crystal	symmetry	case	theory	remark	result
tetragonal BaO2	I4/mmm	(001) surface, 6.9 Å film	DFT-PBEsol	-	surface energy 0.29 J m-2
PtPdGeSi	Pmc21	-	PET-MAD-S 1.6 (machine-learned potential)	-	Voigt–Reuss–Hill shear modulus 58.63 GPa; Hill Young's modulus EH 155.4 GPa; Voigt-Reuss-Hill Poisson ratio ν_VRH 0.326; isotropic aggregate VP 4.605 km s⁻¹; transverse elastic wave velocity in the polycrystal 2.342 km s⁻¹; Debye temperature from elastic constants 312.6 K
hexagonal lanthanum aluminum iodide La₂Al₂I	P6₃/mmc, No. 194	neutral vacant I site (Va(I)), 30-site supercell	DFT-r2SCAN	-	average DOS within approximately ±0.4 eV of the Fermi level 0.516 states/eV per atom
WC-type niobium nitride	-	neutral vacant Nb site (Va(Nb)), 36-atom supercell at -0.8% equibiaxial strain parallel to (0001), N-rich growth conditions	DFT-PBE	-	ΔEf 1.11 eV
monoclinic PdSeS	P2₁/c, No. 14	neutral vacant Se site (Va(Se)), 24-atom supercell, elemental reference states	PW91	doubtful: it includes the strain energy of another functional's geometry	ΔEf 1.13 eV
rhombohedral IGZO	R3m, No. 160	(112̄0) surface plane, slab thickness = 8.2 Å	HSE06+D3(BJ)	-	valence band maximum below the vacuum level 7.12 eV
monoclinic intermetallic Mg₅Cd	C2/m, No. 12	(010) surface plane, slab thickness = 14.3 Å	DFT-PBE	-	average nearest-neighbor distance ⟨dNN⟩ 3.092 Å; slab thickness between the outermost nuclei 12.62 Å; shortest nearest-neighbor distance 3.070 Å
Mg2Hg3ZnTe6	Cm	-	SevenNet-l3i5 (machine-learned potential)	-	Debye temperature from elastic constants 147.9 K
Sb2S3	P-3m1	sheet, 1 layer	HSE06@PBE	-	E_vac − E_CBM 4.87 eV
trigonal magnesium zinc sulfide MgZn₃S₄	P3m1, No. 156	(112̄0) surface plane, slab thickness = 5.7 Å	RPBE	-	E_vac − E_CBM 2.72 eV
MnP-type zirconium monotelluride	Pnma, No. 62	(010) surface plane, slab thickness = 9.3 Å	DFT-PBEsol	-	average nearest-neighbor distance ⟨dNN⟩ 2.811 Å; slab thickness between the outermost nuclei 7.957 Å; shortest nearest-neighbor distance 2.753 Å
geikielite (magnesium titanate)	-	(112̄0) surface plane, slab thickness = 5.1 Å	DFT-r2SCAN	-	valence band maximum below the vacuum level 7.12 eV
LiNbO3-type lithium tantalate	-	neutral vacant Ta site (Va(Ta)), 40-atom supercell, elemental reference states	DFT-PBE	-	ΔEf 17.70 eV
W2MoSi6	C222	(001) surface, 19.8 Å film	SevenNet-l3i5 (machine-learned potential)	-	surface energy 1.36 J m-2
Al5P3As2	R3m	(11-20) surface, 5.9 Å film	HSE03	-	E_vac − E_CBM 5.00 eV
tetragonal NiSi₃P₄	I4̄2m, No. 121	neutral interstitial P (Pᵢ), 32-atom supercell, elemental reference states	PW91	doubtful: it includes the strain energy of another functional's geometry	ΔEf 3.11 eV